Cd$_2$HgSe$_2$Te (010) surface (Cm, monoclinic), 11.0 Å film by PET-OMat-S (machine-learned potential) => γ$_{surf}$ 0.19 J/m2
Ag3Cu2Al3 (R3m), (11-20) surface, 4.2 Å film by PBEsol (remark: doubtful) => density of electronic states g(E) within roughly 0.2 eV on either side of the Fermi level 0.404 states/eV per atom
Fe$_4$AlSi$_3$ (P4/mmm, tetragonal), tin on the aluminum site, 1 in 4 by PET-OMat-S (machine-learned potential) => energy of substitution 2.76 eV
ZrTi3Ta6Si8 (P1) by r²SCAN+SOC => density of electronic states g(E) within roughly 0.4 eV on either side of the Fermi level 0.389 states/eV per atom
K$_2$NaNbSe$_4$ (I$\bar{4}$2m, tetragonal) by MS2 => calculated minimum direct band gap 1.826 eV
Zr$_2$Pt$_2$GaBi (110) surface (I$\bar{4}$2d, tetragonal), 8.9 Å film by r2SCAN => mean nearest-neighbour distance 2.632 Å, z$_{max}$ − z$_{min}$ of the slab's atomic positions 7.462 Å, minimum nearest-neighbour distance 2.577 Å
FePdNi$_6$ (P$\bar{6}$m2, hexagonal), cobalt on the nickel site (site 1 of 2), 1 in 18 by HSE06 => density of electronic states g(E) within roughly 0.4 eV on either side of the Fermi level 0.287 states/eV per atom, spin polarization P close to the Fermi level -35.65 %, cell spin magnetic moment 28.11 Bohr magnetons, maximum local spin moment 3.448 Bohr magnetons
NbMoCr$_2$N$_2$ (P4mm, tetragonal) by LAK => density of electronic states g(E) within roughly 0.4 eV on either side of the Fermi level 0.407 states/eV per atom
Cu$_2$ZnGeTe$_4$ (I$\bar{4}$, tetragonal), niobium on the copper site (site 2 of 2), 1 in 8 by r2SCAN => energy of substitution 1.36 eV
CoTi$_2$Ge$_2$ (P4/mbm, tetragonal) by PET-OMat-S (machine-learned potential) => modulus of rigidity (Hill average) 84.92 GPa, Hill Young's modulus E$_H$ 213.3 GPa, elastic constant C$_{11}$ 244.4 GPa, elastic constant C$_{12}$ 109.2 GPa, elastic constant C$_{13}$ 100.1 GPa, elastic constant C$_{33}$ 208.9 GPa
K2TlAsCl6 (R3) by r2SCAN => calculated largest eigenvalue gap in the neighborhood of the Fermi level 2.497 eV, calculated gap between the highest occupied and lowest unoccupied levels 2.497 eV
wurtz-stannite Cu$_2$CdSiS$_4$, arsenic on the copper site, 1 in 8 by PBEsol => energy of substitution 2.56 eV
LaY$_4$ (R$\bar{3}$m, rhombohedral) by MACE-MPA-0 (machine-learned potential) => mean atomic volume 33.4 Å³/atom
SnSi$_4$C$_3$Ge$_2$ (Imm2, orthorhombic) by r²SCAN+rVV10 => density of electronic states g(E) within roughly 0.2 eV on either side of the Fermi level 0.145 states/eV per atom
Ti$_4$MoCo$_3$ (P4/mmm, tetragonal), hafnium on the titanium site (next to 4 Co, 4 Mo and 6 Ti), 1 in 16 by r2SCAN => unit cell dimension a 3.046 Å, c lattice constant 11.86 Å, avg. dopant–NN distance (14 neighbors) 2.857 Å, change in average atomic volume 1.175 %
BaCoSe$_2$O$_8$ (R$\bar{3}$, rhombohedral), nitrogen on the oxygen site (4-fold site), 1 in 24 by r²SCANh => calculated largest eigenvalue gap in the neighborhood of the Fermi level 2.398 eV, calculated gap between the highest occupied and lowest unoccupied levels 0.224 eV, cell spin magnetic moment 10 Bohr magnetons, maximum local spin moment 2.865 Bohr magnetons